Calculated properties

## CdLi5 (space group P-62m, hexagonal)
r2SCAN results
energy of formation: -0.13 eV/atom

## potassium lead tribromide (space group Pnma, orthorhombic)
PBEsol results
volume: 32.5 Å³/atom

## Al5NAs2Bi2 (space group R3m, rhombohedral)
PET-OMat-S (machine-learned potential) results
volume: 24.2 Å³/atom

## EuGe2-type barium disilicide, -1% uniaxial strain along [1-100]
MS-PBEl results
density of states within about 0.2 eV of the Fermi level: 0.250 states/eV per atom
mean Fermi velocity: 5.617 10⁵ m/s
energy relative to the unstrained cell: 0.793 meV/atom
uniaxial stress, positive in tension: -0.956 GPa

## Ta4ReWMnV (space group Pmm2, orthorhombic)
PET-OMat-S (machine-learned potential) results
volume: 16.0 Å³/atom

## InNiF6 (space group R-3, rhombohedral), spins alternating (0001) planes
r2SCAN results
net moment: 0.00 μB/atom

## Hg3SnS4 (space group Pm-3m, cubic), on the lattice of Pb3SnS4
PBEsol results
calculated band gap: 0.00 eV

## Sn3Te4 (space group P21/c, monoclinic)
r2SCAN results
remark: doubtful: it includes the strain energy of another functional's geometry
energy of formation: -0.15 eV/atom

## SnPt4S10 (space group C2/m, monoclinic), at 6 GPa
r²SCAN+D3(BJ) results
lattice constant a: 20.68 Å
lattice constant b: 3.557 Å
lattice constant c: 7.783 Å
density: 7.808 g/cm³
mean distance to the nearest neighbour: 2.382 Å
shortest distance from S to its first shell of neighbours: 2.370 Å

## Zn5NiSe8 (space group F-43m, cubic)
PBEsol results
calculated band gap: 0.00 eV

## Sc4SiSe2S (space group Cmmm)
PBEsol results
calculated band gap: 0.00 eV

## antimony oxybromide (space group P4/nmm, tetragonal), on the lattice of AmOBr
rev-vdW-DF2 results
calculated smallest direct gap: 1.493 eV